Computed values

r²SCAN on HSE06 geometries predicts that a Ca dopant on an Al site in aluminum nitride (AlN) (charge +1, spin 1, about Cs symmetry, nucleus: N with 3 Al at 1.91 to 1.94 Å and 1 Ca at 2.23 Å, with the most spin, mean of 2 alike) has a quadrupole coupling eQVzz/h of ¹⁴N of 4.66 MHz and a net spin on the atom (in its Voronoi cell) of 0.687 electrons.